DFT results

* β-Si$_3$N$_4$, N$_\text{Si}$ center, charge +2, spin 1/2, about Cs symmetry, nucleus: N with 2 Si at 1.72 Å, with the most spin: r2SCAN on HSE06 geometries quadrupole coupling eQVzz/h of ¹⁴N 5.01 MHz, net spin on the atom (in its Voronoi cell) 0.762 electrons